Simulation summary

crystal, case, theory, Voronoi spin population of the atom [electrons], Ns↑ − Ns↓ in the atom's PAW sphere [electrons], Np↑ − Np↓ in the atom's PAW sphere [electrons], d contribution to the site's PAW-sphere spin magnetisation [electrons]
diamond cubic Si, "defect pair of a Mn interstitial defect and a substitutional B impurity (Mn_i–B_Si), charge +1, spin 5/2, about C3v symmetry, nucleus: Si with 1 B at 2.18 Å, 3 Si at 2.37 to 2.48 Å and 1 Mn at 2.60 Å, 2.6 Å from the atom with the most spin, mean of 3 alike", HSE, 0.043, 0.001, 0.012, 0.002